Calculated properties

PET-OMAD-S (machine-learned potential) gives a two-dimensional crystal of BiSb3Te5Se a mixing energy relative to isostructural BiSb3Te6 and BiSb3Se6 sheets of 10.66 meV atom⁻¹.

PET-OMat-S+D3(BJ) (machine-learned potential) predicts that a two-dimensional crystal of BiSb3Te3Se3 has a mixing energy relative to isostructural BiSb3Te6 and BiSb3Se6 sheets of 9.312 meV atom⁻¹.